MgHfIrGa in F-43m
functional: r2SCAN
energy of formation: -0.59 eV per atom

SrCeInCl6 in P-31c, No. 163
functional: r²SCAN+U
energy of formation: -2.31 eV per atom

Nb4InC2O in P-6m2, No. 187
functional: r2SCAN
energy of formation: -0.90 eV per atom

KAgTeBr6 in P312, No. 149
functional: r²SCAN+rVV10
energy of formation: -0.74 eV per atom

Ca4PdAg in P4/mcc, No. 124
functional: r2SCAN
energy of formation: -0.36 eV per atom

NaTl2CaCl5 in Cmc21
functional: r²SCAN+rVV10
energy of formation: -1.93 eV per atom

WNi2Ir in I-4m2, No. 119
functional: r2SCAN
energy of formation: -0.18 eV per atom

Ca3Cu2In4 in C2/m, No. 12
functional: r2SCAN
energy of formation: -0.41 eV per atom